Simulation summary

amorphous-like RuO2 layer on Ru(0001) with 3.8 surface OH per nm² (modelling Ru's native oxide), reaction O-H* + Ru(tmm)(CO)3 → O-Ru(CO)3(tmm·H)* (Ru(tmm)(CO)3 = tricarbonyl(trimethylenemethane)ruthenium) at a full inhibitor layer of bis(dimethylamino)dimethylsilane (bound by SiMe2(NMe2)2 + H* → SiC4H12N* + C2H7N; 1.9 per nm²), cell footprint 1.57 nm² by r²SCAN+rVV10 (remark: not checked against measurements; one patch of a glass that a learned potential made; other bonds change too) → ΔE, separated reactants → adsorbed products 0.34 eV
gas-phase reaction InMe2(dmp) → InMe(dmp) + Me, dmp: 3-dimethylaminopropyl by ωB97M-V//PBE0-D3(BJ) (remark: not checked against measurements) → bond dissociation enthalpy at 298 K 280.5 kJ mol⁻¹, Gibbs energy change on reaction at 298 K and 1 bar 234 kJ mol⁻¹, Gibbs energy change on reaction at 500 K and 1 bar 202 kJ mol⁻¹, Gibbs energy change on reaction at 700 K and 1 bar 169 kJ mol⁻¹